Calculated properties

With PBEsol+D3(BJ), we obtain for tetragonal carbon dioxide (P4$_2$/mnm, #136) an onset of the high-absorption region (α ≥ 10/μm) of 8.025 eV, an optical reflectivity at a wavelength of 589 nm of 4.484 %, a real part of the complex refractive index at 589 nm of 1.537, an extinction coefficient at 589 nm of 0.000, a real part of the complex refractive index at 193 nm of 1.820 and an extinction coefficient at 193 nm of 0.000. Experiment gives CO2 (solid, Pa-3) a refractive index of 1.41 (at 589 nm).
With DFT (r2SCAN), we obtain for monoclinic GaTeS (P2$_1$/c, #14) an onset of the high-absorption region (α ≥ 10/μm) of 1.020 eV, an optical reflectivity at a wavelength of 589 nm of 37.90 %, a real part of the complex refractive index at 589 nm of 2.967, an extinction coefficient at 589 nm of 1.837, a real part of the complex refractive index at 193 nm of 2.059 and an extinction coefficient at 193 nm of 2.013.
Calculations on orthorhombic hafnium germanate (Cmmm, #65) (-2.4% biaxial strain in the (100) plane) with DFT (PBEsol) yield an onset of the high-absorption region (α ≥ 10/μm) of 4.962 eV, an optical reflectivity at a wavelength of 589 nm of 14.30 %, a real part of the complex refractive index at 589 nm of 2.216, an extinction coefficient at 589 nm of 0.005, a real part of the complex refractive index at 193 nm of 2.720 and an extinction coefficient at 193 nm of 1.100.
With PBE0, we obtain for tetragonal AlAgGeS$_4$ (I$\bar{4}$, #82) an onset of the high-absorption region (α ≥ 10/μm) of 4.687 eV, an optical reflectivity at a wavelength of 589 nm of 14.76 %, a real part of the complex refractive index at 589 nm of 2.248, an extinction coefficient at 589 nm of 0.000, a real part of the complex refractive index at 193 nm of 2.933 and an extinction coefficient at 193 nm of 1.001.
With optPBE-vdW, we obtain for SnGeO4 (I-4) an onset of the high-absorption region (α ≥ 10/μm) of 3.648 eV, an optical reflectivity at a wavelength of 589 nm of 7.908 %, a real part of the complex refractive index at 589 nm of 1.782, an extinction coefficient at 589 nm of 0.000, a real part of the complex refractive index at 193 nm of 1.594 and an extinction coefficient at 193 nm of 0.105.
Calculations on monoclinic BaAs$_3$ (P2$_1$/c, #14) with hybrid DFT (HSE06) yield an onset of the high-absorption region (α ≥ 10/μm) of 1.988 eV, an optical reflectivity at a wavelength of 589 nm of 39.44 %, a real part of the complex refractive index at 589 nm of 4.232, an extinction coefficient at 589 nm of 0.760, a real part of the complex refractive index at 193 nm of 1.677 and an extinction coefficient at 193 nm of 2.425.
With DFT (PBEsol), we obtain for ilmenite-type zinc metastannate (+2.25% shear strain between [11-20] and [0001]) an onset of the high-absorption region (α ≥ 10/μm) of 3.260 eV, an optical reflectivity at a wavelength of 589 nm of 16.56 %, a real part of the complex refractive index at 589 nm of 2.368, an extinction coefficient at 589 nm of 0.098, a real part of the complex refractive index at 193 nm of 2.284 and an extinction coefficient at 193 nm of 0.648.
With hybrid DFT (HSE06), we obtain for cubic Al$_3$ScN$_4$ (P$\bar{4}$3m, #215) an onset of the high-absorption region (α ≥ 10/μm) of 5.417 eV, an optical reflectivity at a wavelength of 589 nm of 13.41 %, a real part of the complex refractive index at 589 nm of 2.155, an extinction coefficient at 589 nm of 0.000, a real part of the complex refractive index at 193 nm of 2.992 and an extinction coefficient at 193 nm of 0.833.
With DFT (r2SCAN), we obtain for wolframite indium niobate (+0.5% uniaxial strain along [010]) an onset of the high-absorption region (α ≥ 10/μm) of 4.201 eV, an optical reflectivity at a wavelength of 589 nm of 15.62 %, a real part of the complex refractive index at 589 nm of 2.307, an extinction coefficient at 589 nm of 0.000, a real part of the complex refractive index at 193 nm of 1.937 and an extinction coefficient at 193 nm of 1.300.
With DFT (PBEsol), we obtain for monoclinic CuLi$_2$SbS$_4$ (Pc, #7) (-1% biaxial strain in the (001) plane) an onset of the high-absorption region (α ≥ 10/μm) of 1.503 eV, an optical reflectivity at a wavelength of 589 nm of 18.89 %, a real part of the complex refractive index at 589 nm of 2.299, an extinction coefficient at 589 nm of 0.673, a real part of the complex refractive index at 193 nm of 2.038 and an extinction coefficient at 193 nm of 1.791.
Calculations on trigonal Pb$_2$BaTe$_3$ (P$\bar{3}$m1, #164) with hybrid DFT (HSE06) yield an onset of the high-absorption region (α ≥ 10/μm) of 2.399 eV, an optical reflectivity at a wavelength of 589 nm of 37.65 %, a real part of the complex refractive index at 589 nm of 4.174, an extinction coefficient at 589 nm of 0.085, a real part of the complex refractive index at 193 nm of 0.912 and an extinction coefficient at 193 nm of 1.371.
With RS-DDH, we obtain for CaBi2TiO6 (R3) (at 8 GPa) an onset of the high-absorption region (α ≥ 10/μm) of 4.292 eV, an optical reflectivity at a wavelength of 589 nm of 17.27 %, a real part of the complex refractive index at 589 nm of 2.422, an extinction coefficient at 589 nm of 0.000, a real part of the complex refractive index at 193 nm of 2.568 and an extinction coefficient at 193 nm of 1.487.
With hybrid DFT (HSE06), we obtain for K4NaLiB2P4 (Cm) an onset of the high-absorption region (α ≥ 10/μm) of 2.996 eV, an optical reflectivity at a wavelength of 589 nm of 17.64 %, a real part of the complex refractive index at 589 nm of 2.448, an extinction coefficient at 589 nm of 0.000, a real part of the complex refractive index at 193 nm of 1.776 and an extinction coefficient at 193 nm of 1.170.
With HSE12, we obtain for orthorhombic BPH$_5$Br (Cmc2$_1$, #36) an onset of the high-absorption region (α ≥ 10/μm) of 6.809 eV, an optical reflectivity at a wavelength of 589 nm of 6.801 %, a real part of the complex refractive index at 589 nm of 1.706, an extinction coefficient at 589 nm of 0.000, a real part of the complex refractive index at 193 nm of 2.133 and an extinction coefficient at 193 nm of 0.002.
With DFT (PBEsol), we obtain for triclinic Sc$_2$BaTe$_4$O$_{12}$ (P$\bar{1}$, #2) (-3.6% uniaxial strain along [100]) an onset of the high-absorption region (α ≥ 10/μm) of 3.738 eV, an optical reflectivity at a wavelength of 589 nm of 14.73 %, a real part of the complex refractive index at 589 nm of 2.245, an extinction coefficient at 589 nm of 0.000, a real part of the complex refractive index at 193 nm of 1.970 and an extinction coefficient at 193 nm of 1.389.
With hybrid DFT (HSE06), we obtain for trigonal Mg$_2$PbCl$_6$ (P$\bar{3}$1m, #162) (+2.25% shear strain between [1-100] and [11-20]) an onset of the high-absorption region (α ≥ 10/μm) of 5.343 eV, an optical reflectivity at a wavelength of 589 nm of 8.817 %, a real part of the complex refractive index at 589 nm of 1.845, an extinction coefficient at 589 nm of 0.000, a real part of the complex refractive index at 193 nm of 2.344 and an extinction coefficient at 193 nm of 0.644.